{"compound": "wurtzite gallium nitride", "system": "Be_Ga–Zn_Ga center, net spin 1 μB at charge +1 and 0 μB at charge 0", "method": "DFT (r2SCAN)", "remark": "one charge is never the lowest (negative U); such values missed their lab check", "accepting-mode phonon energy ħΩ for charge state +1, along the +1/0 configuration coordinate [meV]": 48, "E_rel (q = 0, from the q = +1 geometry) [eV]": 1.03, "HR factor, q = 0, starting at the q = +1 geometry": 23, "accepting-mode phonon energy ħΩ for charge state 0, along the +1/0 configuration coordinate [meV]": 40, "photoluminescence linewidth at 0 K for recombination of a conduction-band electron with the defect in charge state +1 [eV]": 0.55}
{"compound": "InGaZnO4", "space_group": "P2/m", "system": "Sn on Ga's site next to a vacancy of In, with its cations ordered, on the In site with 6 O neighbours at a mean 2.19 Å, net spin 2 μB at charge 0 and 1 μB at charge -1", "method": "DFT (r2SCAN)", "remark": "one charge is never the lowest (negative U); the same atoms are lower as another defect; such values missed their lab check", "accepting-mode phonon energy ħΩ for charge state 0, along the 0/-1 configuration coordinate [meV]": 22, "E_rel (q = -1, from the q = 0 geometry) [eV]": 0.41, "HR factor, q = -1, starting at the q = 0 geometry": 9.8, "accepting-mode phonon energy ħΩ for charge state -1, along the 0/-1 configuration coordinate [meV]": 24, "photoluminescence linewidth at 0 K for recombination of a conduction-band electron with the defect in charge state 0 [eV]": 0.35}
{"compound": "rutile (titanium dioxide)", "system": "Cu_Ti, net spin 4 μB at charge +1 and 3 μB at charge 0", "method": "DD-r²SCAN", "remark": "the same atoms are lower as another defect; depends on the cell's size; such values missed their lab check", "accepting-mode phonon energy ħΩ for charge state +1, along the +1/0 configuration coordinate [meV]": 29, "E_rel (q = 0, from the q = +1 geometry) [eV]": 1.18, "HR factor, q = 0, starting at the q = +1 geometry": 32, "accepting-mode phonon energy ħΩ for charge state 0, along the +1/0 configuration coordinate [meV]": 32, "photoluminescence linewidth at 0 K for recombination of a conduction-band electron with the defect in charge state +1 [eV]": 0.49}
{"compound": "theta-aluminum oxide", "system": "V_Al, on the Al site with 4 O neighbours at a mean 1.77 Å, net spin 3 μB at charge +2 and 2 μB at charge +1", "method": "hybrid DFT (HSE06)", "remark": "the same atoms are lower as another defect; the spin is unsure; such values missed their lab check", "accepting-mode phonon energy ħΩ for charge state +2, along the +2/+1 configuration coordinate [meV]": 48, "E_rel (q = +1, from the q = +2 geometry) [eV]": 1.61, "HR factor, q = +1, starting at the q = +2 geometry": 27, "accepting-mode phonon energy ħΩ for charge state +1, along the +2/+1 configuration coordinate [meV]": 53, "photoluminescence linewidth at 0 K for recombination of a conduction-band electron with the defect in charge state +2 [eV]": 0.78}
{"compound": "zinc-blende ZnS", "space_group": "F-43m", "system": "vacancy of Zn, net spin 0 μB at charge 0 and 1 μB at charge -1", "method": "DD-r²SCAN", "remark": "one charge is never the lowest (negative U); one vibration describes it poorly; such values missed their lab check", "accepting-mode phonon energy ħΩ for charge state 0, along the 0/-1 configuration coordinate [meV]": 44, "HR factor, q = -1, starting at the q = 0 geometry": 88, "accepting-mode phonon energy ħΩ for charge state -1, along the 0/-1 configuration coordinate [meV]": 29}
{"compound": "hafnon (hafnium silicate)", "system": "Sc_Hf, net spin 2 μB at charge +1 and 1 μB at charge 0", "method": "hybrid DFT (HSE06)", "remark": "the same atoms are lower as another defect; such values missed their lab check", "accepting-mode phonon energy ħΩ for charge state +1, along the +1/0 configuration coordinate [meV]": 31, "E_rel (q = 0, from the q = +1 geometry) [eV]": 1.21, "HR factor, q = 0, starting at the q = +1 geometry": 26, "accepting-mode phonon energy ħΩ for charge state 0, along the +1/0 configuration coordinate [meV]": 39, "photoluminescence linewidth at 0 K for recombination of a conduction-band electron with the defect in charge state +1 [eV]": 0.53}
{"compound": "β-gallium(III) oxide", "space_group": "C2/m, #12", "system": "Zr_Ga–V_Ga center, on the Ga site with 4 O neighbours at a mean 1.84 Å and the Ga site with 4 O neighbours at a mean 1.84 Å, net spin 2 μB at charge +2 and 1 μB at charge +1", "method": "DFT (r2SCAN)", "remark": "the same atoms are lower as another defect; one charge is never the lowest (negative U); the spin is unsure; the pair isn't bound at some charges; one vibration describes it poorly; such values missed their lab check", "accepting-mode phonon energy ħΩ for charge state +2, along the +2/+1 configuration coordinate [meV]": 17, "HR factor, q = +1, starting at the q = +2 geometry": 71, "accepting-mode phonon energy ħΩ for charge state +1, along the +2/+1 configuration coordinate [meV]": 28}
{"compound": "bixbyite yttria", "system": "Si_Y, on the Y site with 6 O neighbours at a mean 2.28 Å, net spin 1 μB at charge +2 and 0 μB at charge +1", "method": "DFT (r2SCAN)", "remark": "such values missed their lab check", "accepting-mode phonon energy ħΩ for charge state +2, along the +2/+1 configuration coordinate [meV]": 28, "E_rel (q = +1, from the q = +2 geometry) [eV]": 1.08, "HR factor, q = +1, starting at the q = +2 geometry": 27, "accepting-mode phonon energy ħΩ for charge state +1, along the +2/+1 configuration coordinate [meV]": 35, "photoluminescence linewidth at 0 K for recombination of a conduction-band electron with the defect in charge state +2 [eV]": 0.54}
{"compound": "monoclinic hafnia", "system": "In_Hf–Nb_Hf center, net spin 1 μB at charge +1 and 0 μB at charge 0", "method": "hybrid DFT (HSE06)", "remark": "such values missed their lab check", "accepting-mode phonon energy ħΩ for charge state +1, along the +1/0 configuration coordinate [meV]": 26, "E_rel (q = 0, from the q = +1 geometry) [eV]": 1.26, "HR factor, q = 0, starting at the q = +1 geometry": 37, "accepting-mode phonon energy ħΩ for charge state 0, along the +1/0 configuration coordinate [meV]": 29, "photoluminescence linewidth at 0 K for recombination of a conduction-band electron with the defect in charge state +1 [eV]": 0.53}
{"compound": "monoclinic zirconium dioxide", "system": "Be_Zr, net spin 0 μB at charge 0 and 1 μB at charge -1, in a metastable form at charge -1", "method": "hybrid DFT (HSE06)", "remark": "it has rearranged away from the named sites; the same atoms are lower as another defect; one charge is never the lowest (negative U); one vibration describes it poorly; such values missed their lab check", "accepting-mode phonon energy ħΩ for charge state 0, along the 0/-1 configuration coordinate [meV]": 106, "accepting-mode phonon energy ħΩ for charge state -1, along the 0/-1 configuration coordinate [meV]": 42}
{"compound": "cubic Sc2O3", "space_group": "Ia-3", "system": "Al on Sc's site, on the Sc site with 6 O neighbours at a mean 2.12 Å, net spin 1 μB at charge +1 and 0 μB at charge 0, in a metastable form at charge +1", "method": "hybrid DFT (HSE06)", "remark": "such values missed their lab check", "accepting-mode phonon energy ħΩ for charge state +1, along the +1/0 configuration coordinate [meV]": 40, "E_rel (q = 0, from the q = +1 geometry) [eV]": 1.41, "HR factor, q = 0, starting at the q = +1 geometry": 26, "accepting-mode phonon energy ħΩ for charge state 0, along the +1/0 configuration coordinate [meV]": 49, "photoluminescence linewidth at 0 K for recombination of a conduction-band electron with the defect in charge state +1 [eV]": 0.66}
{"compound": "zircon (ZrSiO4)", "system": "V_Zr, net spin 2 μB at charge +2 and 1 μB at charge +1", "method": "DFT (r2SCAN)", "remark": "the spin is unsure; such values missed their lab check", "accepting-mode phonon energy ħΩ for charge state +2, along the +2/+1 configuration coordinate [meV]": 32, "E_rel (q = +1, from the q = +2 geometry) [eV]": 0.75, "HR factor, q = +1, starting at the q = +2 geometry": 15, "accepting-mode phonon energy ħΩ for charge state +1, along the +2/+1 configuration coordinate [meV]": 37, "photoluminescence linewidth at 0 K for recombination of a conduction-band electron with the defect in charge state +2 [eV]": 0.49}